Calculated properties

1T-HfS2, +3% biaxial strain in the (0001) plane / LDA / V/N 22 Å³/atom
trigonal Bi2O3 in P-3m1 / r²SCAN / crystallographic density D_x 10.07 g/cm3 / ⟨d_NN⟩ 2.374 Å / lattice constant a 3.864 Å / c-axis length 5.942 Å / shortest interatomic distance involving Bi 2.302 Å; vs observed: Bi2O3 (phase not stated): density 9.044 g/cm³ (from fused basic nitrate)
trigonal TiW3CN3 in P3m1 / PBEsol / D(E) averaged from about 0.2 eV below to about 0.2 eV above E_F 0.448 states/eV per atom
orthorhombic ordered AgGa0.5Al1.5 in Pmmm, at 3 GPa / PBE / V/N 19 Å³/atom